Q: What does LAK on r2SCAN geometries give for an O atom (bonded to 2 In and 2 Ga; 3.84 Å from the defect) at interstitial H (charge -1; as a hydroxyl; nearest metals Ga at 2.2 Å, Ga at 2.3 Å, Ga at 2.3 Å, Ga at 2.6 Å and Ga at 2.7 Å) in amorphous In-Ga-O with In:Ga = 1:5 (remark: such values missed their lab check; a learned potential made the glass; metals trap two of the electrons, and in HSE06 such forms are almost never as stable as charge +1; includes a lasting rearrangement of the glass)?
A: The electric quadrupole coupling constant C_Q of the O-17 nucleus is 3.46 MHz.

Task: estimate the HSE06 on r2SCAN geometries result for a Zn atom (bonded to 4 O; 3.10 Å from the defect) at an O vacancy (charge +2; the missing O was bonded to 1 In and 2 Ga; nearest metals Ga at 1.7 Å, Ga at 2.2 Å, In at 2.3 Å, Zn at 3.1 Å and In at 3.3 Å) in amorphous In-Ga-Zn oxide (In:Ga:Zn = 2:1:1) (remark: such values missed their lab check; a learned potential made the glass; includes a lasting rearrangement of the glass).
Answer: QCC C_Q for Zn-67 46.1 MHz

Q: What does DFT (r2SCAN) give for the La(Hf)-H(i) associate in baddeleyite-type HfO2 (charge state 0) (remark: such values missed their lab check, which had only other elements; the frozen core may make Hf's shifts 10 to 20% too large)?
A: The initial-state chemical shift of the hafnium 4f binding energy for one atom 2.6 Å from the centre of the defect, referenced to the perfect lattice is 0.08 eV, the initial-state chemical shift of the hafnium 4f binding energy for one atom 2.9 Å from the centre of the defect, referenced to the perfect lattice is 0.20 eV, the initial-state chemical shift of the hafnium 4f binding energy for one atom 3.2 Å from the centre of the defect, referenced to the perfect lattice is -0.04 eV and the initial-state chemical shift of the hafnium 4f binding energy for one atom 4.1 Å from the centre of the defect, referenced to the perfect lattice is -0.06 eV.

Q: What does r2SCAN+rVV10 give for a C atom (bonded to H and 2 N; C-N 1.32 to 1.33 Å) of intact adsorbed 1,2,4-triazole on amorphous SiO2 with 4.1 F per nm² (coverage 0.69 per nm²) (remark: one small patch, and a learned potential made the glass; the surface is metastable, as it has a lower form)?
A: The carbon–hydrogen bond length is 1.07 angstrom and the height above the topmost non-hydrogen atom of the adsorbate-free surface is 0.2 angstrom.

Q: What does DFT (r2SCAN) give for an O atom (bonded to 3 In and 1 Zn; 3.55 Å from the defect) at an O vacancy (charge 0; the missing O was bonded to 3 In; nearest metals In at 1.6 Å, In at 1.7 Å, In at 2.0 Å and In at 3.8 Å) in amorphous In-Zn-O with In:Zn = 5:1 (remark: such values missed their lab check; a learned potential made the glass; the sign means little, as η is near 1)?
A: The electric quadrupole coupling constant C_Q of the O-17 nucleus is -3.16 MHz and the η (EFG) is 0.97.

Q: What does hybrid DFT (HSE06) give for Ti on Al's site next to Zr on Al's site in wurtzite AlN [P63mc] (in its lowest form at each charge) (remark: not checked against measurements)?
A: The variation in defect formation energy with Fermi level at the top of the valence band, charge state +1, isotropic volume change of -1.5% is 250 meV, the variation in defect formation energy with Fermi level at the top of the valence band, charge state +1, isotropic volume change of +1.5% is -242 meV, the E_form(ε_biax = -2%) − E_form(ε_biax = 0), (001) plane, q = +1, EF = EV is 564 meV, the E_form(ε_biax = +2%) − E_form(ε_biax = 0), (001) plane, q = +1, EF = EV is -582 meV, the E_form(ε = -1%) − E_form(ε = 0), uniaxial σ ∥ [100], q = +1, EF = EV, lowest-energy orientation is 88 meV and the E_form(ε = +1%) − E_form(ε = 0), uniaxial σ ∥ [100], q = +1, EF = EV, lowest-energy orientation is -117 meV.

Task: estimate the r2SCAN+rVV10 result for a bilayer of GaSe-type GaInS2 (S-In-Ga-S from the bottom) on HfSe2 with its upper layer shifted 1/6 of the cell's long diagonal from AbC CbbC stacking (letters read from the bottom, capitals for anions, all layers strained to one lattice, AbC AccA stacking at 1/3) (remark: not checked against measurements).
Answer: energy relative to AbC AccA stacking 46.48 meV per unit cell, interlayer spacing d (between the facing atomic planes) 3.453 angstrom and ΔV (top vacuum − bottom vacuum) 411.3 mV

Q: What does HSE06 on r2SCAN geometries give for an O atom (bonded to 3 Ga; 3.15 Å from the defect) at an O vacancy holding one H (charge +1; as H on metal; the missing O was bonded to 2 Ga and 1 Zn; nearest metals Ga at 2.0 Å, Ga at 2.0 Å, Zn at 2.6 Å, Ga at 3.1 Å and Ga at 3.3 Å) in amorphous Ga-Zn-O with Ga:Zn = 5:1 (remark: such values missed their lab check; a learned potential made the glass)?
A: The electric quadrupole coupling constant C_Q of the O-17 nucleus is 4.51 MHz.

Task: estimate the PBEsol ΔSCF on r2SCAN geometries result for the S(Si)-Ni(i) associate in Si (charge 0, atom: S with 1 Ni at 2.17 Å and 3 Si at 2.22 to 2.37 Å, part of the defect) (remark: such values missed their lab check, which had only other elements; one k-point can split like atoms by about 0.3 eV; less sure, as charge may have moved towards the hole).
Answer: S 2p core-level shift with respect to S_Si in the 0 charge state -0.14 eV

Task: estimate the r2SCAN+rVV10 result for the band of the antisymmetric deformation of GeH3 bonded to Ge (4 modes per cell) at the reacting site after the step Ge2H6(g) → GeH3* + GeH3* (at the two atoms of one dimer (bare Ge and bare Ge)) on otherwise H-terminated Ge(001)-2×1 (cell covering 2.6 square nanometres) (remark: the product may have lower forms).
Answer: intensity-weighted centroid of the harmonic frequencies 877 1/cm and harmonic frequency of the deuterated isotopologue (D replacing H) 623 1/cm

Task: estimate the r2SCAN+rVV10 with HSE06 band edges result for Ag(i) in greenockite (CdS) (at the chemical-potential limit giving the lowest formation energy, Δμ(Ag) = 0 eV (elemental reference)) (remark: a lower state may be missing; not checked against measurements).
Answer: energy of formation for net charge +1 with the electron chemical potential at the VBM -0.36 eV and E_form (EF at midgap) 0.76 eV

Q: What does HSE06 on r2SCAN+rVV10 geometries give for cerium-doped Hf0.5Zr0.5O2 in the polar Pca2_1 phase, Ce on 12.5% of cation sites (biaxially strained (+2%) (111) film, single Hf14Zr14Ce4O64 SQS, coherent polarization reversal by exchange of the polar and nonpolar spacer layers) (remark: not checked against measurements; the band's highest image may be no saddle; may be too low, as this method's own top may lie elsewhere; another path to the same state is lower)?
A: The polarization switching barrier is 28.2 meV per formula unit.

Q: What does TASK on r2SCAN geometries give for heavily bismuth-doped ZnO (P63mc, 2.78% of the zinc replaced, 1.2×10²¹ dopant atoms/cm³) (non-SOC calculation, ordered array of neutral impurities, host at its undoped r2SCAN lattice constants) (remark: the same calculation in HSE06 missed its lab check)?
A: The rigid-band optical mass m*_opt along c of the undoped crystal at matched electron density is 0.447 mₑ and the Drude effective mass transverse to the c axis of the dopant-free host with the same number of electrons in rigid bands is 0.467 mₑ.

Q: What does harmonic transition-state theory on rev-vdW-DF2 give for CCHCHCHC* → CHCHCHC* + C* on N/Ir(111) (N precoverage = 3.9 nm⁻²) (1.03 nm² of surface per periodic cell) (remark: this method missed its lab check on clean surfaces' barriers; the barrier may be too high, as the path starts above the reactants' lowest state; the saddle has no imaginary mode on a rigid slab; the layer rearranges into a higher form than its reference, and a lower one may exist)?
A: The log10 of the forward rate constant in s⁻¹ at 200 °C is -6.8, the log10 of the forward rate constant in s⁻¹ at 300 °C is -3.4, the log10 of the forward rate constant in s⁻¹ at 400 °C is -1.0 and the lg(k_rev/s⁻¹) at 300 °C, site-normalised, unit coverages is 7.6.

Task: estimate the LAK on r2SCAN geometries result for an In atom (bonded to 5 O; 3.60 Å from the defect) at interstitial H (charge +1; as a hydroxyl; nearest metals In at 2.5 Å, Zn at 2.5 Å, In at 2.6 Å, In at 2.8 Å and In at 3.0 Å) in amorphous In-Ga-Zn oxide (In:Ga:Zn = 4:1:1) (remark: such values missed their lab check, which had only other elements; a learned potential made the glass; the sign means little, as η is near 1).
Answer: QCC C_Q for In-115 190 MHz

Q: What does r2SCAN+rVV10 give for monoclinic (P21/c) Hf0.25Zr0.75O2 with Ti on 3.12% of the cation sites (stress-free, one quasi-random Zr24Hf7TiO64 cell)?
A: The average Bader charge per Ti atom is 2.35 e, the average Bader charge per Zr atom is 2.68 e, the average Bader charge per Hf atom is 2.72 e and the average Bader charge per O atom is -1.34 e.

Task: estimate the DFT (r2SCAN) result for N on O's site next to Y on Ti's site in anatase TiO2 [I41/amd] (in its lowest form at each charge) (remark: the pair may not be bound; its two charges lie on unlike sites or axes; not checked against measurements).
Answer: ε(−2/+1) − Ev 1.64 eV, rate of change with pressure of ET − EV for the (+1/-2) level -7 meV/GPa and pressure derivative of the (+1/-2) level depth below the conduction-band minimum 3 meV/GPa

Task: estimate the r2SCAN+rVV10 result for planar-constrained hexagonal h-AlN with 16.7% of the cations replaced by Zn and 16.7% by Si (epitaxially strained to the (0001) plane of the wurtzite phase at +3% biaxial strain, single Al32Zn8Si8N48 SQS).
Answer: ECN of Al 3.9, average bond length lav of Al 1.884 angstrom, ECN of Zn 4.0, average bond length lav of Zn 1.992 angstrom, ECN of Si 3.7 and average bond length lav of Si 1.766 angstrom

Q: What does LAK on r2SCAN geometries give for a Zn atom (bonded to 4 O; 3.29 Å from the defect) at an O vacancy (charge +2; the missing O was bonded to 2 Ga and 1 Zn; nearest metals Ga at 1.6 Å, Ga at 2.0 Å, Zn at 2.4 Å, Ga at 3.3 Å and Zn at 3.3 Å) in amorphous In-Ga-Zn-O (In:Ga:Zn = 1:3:6) (remark: such values missed their lab check; a learned potential made the glass; includes a lasting rearrangement of the glass)?
A: The QCC C_Q for Zn-67 is 30.8 MHz.

Task: estimate the DFT (r2SCAN) result for an H atom (of a hydroxyl; nearest O at 1.004 and 1.55 Å; its O has Ga at 1.93 Å (which has 3 O), In at 2.27 Å (6 O), Zn at 2.28 Å (5 O)) at interstitial H (charge -1; as a hydroxyl; nearest metals Zn at 2.5 Å, In at 2.6 Å, In at 2.6 Å, Ga at 2.6 Å and In at 2.9 Å) in amorphous In-Ga-Zn-O (In:Ga:Zn = 3:1:1) (remark: such values missed their lab check, which had only other elements; a learned potential made the glass; metals trap two of the electrons, and in HSE06 such forms are almost never as stable as charge +1; includes a lasting rearrangement of the glass).
Answer: ²H C_Q 0.179 MHz and η (EFG) 0.04

Task: estimate the RPBE on r2SCAN geometries result for an added Hf atom in a-W36Si14N50 (starting positions at the largest voids, after relaxation, mean over sites) (remark: the same calculation in r2SCAN missed its lab check; a learned potential made the glass; an estimate, as the glass settled further at some sites; single hops understate the barrier to diffusion).
Answer: saddle-point solution energy of the lowest-barrier hop vs. bulk Hf 0.36 eV

Task: estimate the r2SCAN-D4//ωB97X-D3(BJ) result for the gas-phase ligand exchange PtH2(CH3)Cp + BH3 → PtH3Cp + BH2CH3 (remark: not checked against measurements).
Answer: ΔH of reaction at 298 K -85.1 kJ/mol

Q: What does HSE06+D3(BJ)//r2SCAN+rVV10 give for one Ru adatom on monolayer WSe2 stretched biaxially by 1.5% (remark: the same calculation in r2SCAN+rVV10 missed its lab check on metal adatoms)?
A: The ΔE_ads from the free atom (negative = exothermic) is -2.248 eV.

Q: What does hybrid DFT (HSE06) give for Si substituting for Al near the a-Al2O3/a-SiO2 interface (d = 0.1 Å from interface 2 into a-Al2O3, local coordination 4 × O) (remark: one site in one model)?
A: The total spin magnetisation in charge state -1 is 0.00 μ_B, the Si–O bond length, the shortest bond of the Si atom, in charge state -1 is 1.663 angstrom and the IAO charge on the silicon atom (q = -1) is 1.51 e.